| compound | space group | system | functional | remark | result |
|---|---|---|---|---|---|
| Y5RuPt2 | Pbam | Mössbauer hyperfine parameters of 99Ru | r2SCAN | - | Ru Mössbauer shift δ (w.r.t. Ru metal) 0.42 mm/s; electric quadrupole interaction parameter eQV_zz for ruthenium -0.89 mm/s; electric field gradient Vzz at Ru -11.5 ×10²¹ V/m²; asymmetry parameter of the electric field gradient at Ru 0.12 |
| CsZn2InCl6 | C2/c | - | r2SCAN+rVV10 | - | In 5p electron count per atom (filled states) 0.9; Cl 3p electron count per atom (filled states) 5.6; chlorine 3p band centre (filled states only, valence band top at zero) -3.00 eV |
| Ru2IrGa4 | I4/mmm | - | r2SCAN | - | Ru 4d PDOS at EF (states/eV/Ru atom) 0.33; Ir 5d PDOS at EF (states/eV/Ir atom) 0.14; Ga 4s PDOS at EF (states/eV/Ga atom) 0.008; Ga 4p PDOS at EF (states/eV/Ga atom) 0.12 |
| Zr9Ni11 | I4/m | - | r2SCAN | - | heat of formation -0.36 eV/atom |
| ZrCoZn4 | Pmma | - | r2SCAN | metallic, and in good metals electrons carry most of the heat | B/G ratio 2.40; P-wave velocity VP 4.85 km s⁻¹; S-wave velocity VS 2.51 km s⁻¹; average acoustic velocity 2.81 km s⁻¹; θ_Debye 340 K; minimum lattice thermal conductivity κ_min 0.91 W/m·K |
| Sr4IrZn3 | Pmm2 | - | r2SCAN | - | heat of formation -0.25 eV/atom |
| LaIrAuSn2 | P21/m | - | r2SCAN | - | average atomic basin volume of lanthanum from Bader analysis 23.1 Å³; average atomic basin volume of iridium from Bader analysis 26.5 Å³; average atomic basin volume of gold from Bader analysis 25.0 Å³; average atomic basin volume of tin from Bader analysis 20.6 Å³ |
| RbTi2Cl6 | C2/m | - | r2SCAN+U+rVV10 | - | Weiss temperature 487 K |
| Mg2NiWO6 | R3 | - | r2SCAN+U | - | maximum spin moment within an atomic sphere 1.69 μB |
| Li2SrSnSe4 | I-42m | - | r2SCAN+rVV10 | - | E_hull 0.0 meV atom⁻¹; E_coh per atom 3.76 eV/atom; theoretical density 4.41 g/cm^3; formation energy with SOC -1.322 eV/atom |
| RbCuBr3 | I4/mmm | - | r2SCAN+U+rVV10 | - | shortest Cu–Br distance 2.35 angstrom; shortest Rb–Br distance 3.63 angstrom |
| ScMgSb | P4/nmm | - | r2SCAN | - | ε″ (interband, 0.5 eV) 8.9; ε″ (interband, 0.75 eV) 8.5; ε″ (interband, 1 eV) 5.5; ε″ (interband, 1.25 eV) 6.8; ε″ (interband, 1.5 eV) 7.1; ε″ (interband, 2 eV) 12 |